{"formula": "the product complex of the gas-phase protolysis RhF6 + HN(CH3)2 → Rh(N(CH3)2)F5 + HF", "case": "quartet", "xc": "ωB97M-V//ωB97X-D3(BJ)", "remark": "not checked against measurements", "enthalpy relative to the separated reactants at 298 K [kJ mol⁻¹]": -317.8}
{"formula": "reactant complex of the gas-phase abstraction Ru(C2H5)Cp(CO)2 + O → Ru(CH3CH)Cp(CO)2 + OH", "case": "spin multiplicity 3", "xc": "ωB97M-V//ωB97X-D3(BJ)", "remark": "not checked against measurements", "enthalpy relative to the separated reactants at 298 K [kJ mol⁻¹]": -33.6}
{"formula": "intermediate species in the vapor-phase ligand exchange of Hf(CH₃O)₄ with AlCl₃ producing Hf(CH₃O)₃Cl and Al(CH₃O)Cl₂", "case": "spin singlet, original and newly formed bonds coexisting", "xc": "ωB97M-V//ωB97X-D3(BJ)", "remark": "not checked against measurements", "enthalpy relative to the separated reactants at 298 K [kJ mol⁻¹]": -197.5}
{"formula": "the reactant complex of the gas-phase protolysis Al(CH3)2Cl + CH3CH2OH → Al(CH3CH2O)(CH3)2 + HCl", "case": "singlet", "xc": "r²SCAN-D4//ωB97X-D3(BJ)", "remark": "not checked against measurements", "enthalpy relative to the separated reactants at 298 K [kJ mol⁻¹]": -100.8}
{"formula": "association complex formed by InF₃ and Ga(CH₃)₃ in the gas phase before they exchange ligands to yield In(CH₃)F₂ and Ga(CH₃)₂F", "case": "total electron spin 0", "xc": "PW6B95-D3(BJ)//ωB97X-D3(BJ)", "remark": "not checked against measurements", "enthalpy relative to the separated reactants at 298 K [kJ mol⁻¹]": -62.5}
{"formula": "product complex of the gas-phase ligand exchange Nb((CH3)3CN)(N(CH3)2)3 + BCl3 → Nb((CH3)3CN)(N(CH3)2)2Cl + BCl2N(CH3)2", "case": "total electron spin 0", "xc": "r²SCAN-D4//ωB97X-D3(BJ)", "remark": "not checked against measurements", "enthalpy relative to the separated reactants at 298 K [kJ mol⁻¹]": -260.9}
{"formula": "the reactant complex of the gas-phase oxidative addition IrH(PF3)3 + NH3 → IrH2(NH2)(PF3)3", "case": "singlet", "xc": "ωB97M-V//ωB97X-D3(BJ)", "remark": "not checked against measurements; strong spin-orbit coupling is left out", "enthalpy relative to the separated reactants at 298 K [kJ mol⁻¹]": -107.4}
{"formula": "reactant complex of the gas-phase protolysis WH2Cp2 + CH3CH2OH → WH2(CH3CH2O)Cp + CpH", "case": "total electron spin 0", "xc": "PW6B95-D3(BJ)//ωB97X-D3(BJ)", "remark": "not checked against measurements", "enthalpy relative to the separated reactants at 298 K [kJ mol⁻¹]": -29.3}
{"formula": "reactant complex (RC) for IrCl(CO)₃ + (CH₃)₃CNH₂ → Ir((CH₃)₃CNH)(CO)₃ + HCl (protolysis, gas phase)", "case": "total electron spin 0", "xc": "ωB97M-V//ωB97X-D3(BJ)", "remark": "not checked against measurements", "enthalpy relative to the separated reactants at 298 K [kJ mol⁻¹]": -35.2}
{"formula": "intermediate complex in the gas-phase protolytic reaction between Ta(OH)₂Br₃ and H₂O forming Ta(OH)₃Br₂ and HBr", "case": "spin multiplicity 1, reacting bonds limited to the existing H-O and the new Ta-O", "xc": "PBE0-D3(BJ)//ωB97X-D3(BJ)", "remark": "not checked against measurements", "enthalpy relative to the separated reactants at 298 K [kJ mol⁻¹]": -12.3}
{"formula": "reactant complex of the gas-phase abstraction WH2Cp2 + F → WHCp2 + HF", "case": "S = 1/2", "xc": "PBE0-D3(BJ)//ωB97X-D3(BJ)", "remark": "not checked against measurements; strong spin-orbit coupling is left out", "enthalpy relative to the separated reactants at 298 K [kJ mol⁻¹]": -240.8}
{"formula": "product complex of the gas-phase abstraction Cu(acac)2 + NH2 → Cu(CH3C(O)CHC(CH2)O)(acac) + NH3", "case": "triplet; acac: acetylacetonate", "xc": "PW6B95-D3(BJ)//ωB97X-D3(BJ)", "remark": "not checked against measurements", "enthalpy relative to the separated reactants at 298 K [kJ mol⁻¹]": -84.5}
{"formula": "reactant complex of the gas-phase oxidative addition Rh(hfac)(CO) + HI → RhH(hfac)I(CO)", "case": "singlet; hfac: hexafluoroacetylacetonate", "xc": "r²SCAN-D4//ωB97X-D3(BJ)", "remark": "not checked against measurements", "enthalpy relative to the separated reactants at 298 K [kJ mol⁻¹]": -111.1}
{"formula": "association complex formed by WHBr₄ and BH₃ in the gas phase before they exchange ligands to yield WH₂Br₃ and BH₂Br", "case": "S = 1/2", "xc": "PW6B95-D3(BJ)//ωB97X-D3(BJ) (ωB97X-V for some structures)", "remark": "not checked against measurements; strong spin-orbit coupling is left out", "enthalpy relative to the separated reactants at 298 K [kJ mol⁻¹]": -109.3}
{"formula": "association complex formed by Ta(CH₃)₃Cl₂ and Zn(C₂H₅)₂ in the gas phase before they exchange ligands to yield Ta(C₂H₅)(CH₃)₃Cl and Zn(C₂H₅)Cl", "case": "total electron spin 0", "xc": "r²SCAN-D4//ωB97X-D3(BJ)", "remark": "not checked against measurements", "enthalpy relative to the separated reactants at 298 K [kJ mol⁻¹]": -11.9}
{"formula": "intermediate of the gas-phase protolysis IrCl(CO)3 + CH3CH(CH3)OH → Ir(CH3CH(CH3)O)(CO)3 + HCl", "case": "singlet, whose only reacting bonds are the old H-O and the new Ir-O, off the path", "xc": "ωB97M-V//ωB97X-D3(BJ)", "remark": "not checked against measurements", "enthalpy relative to the separated reactants at 298 K [kJ mol⁻¹]": 43.9}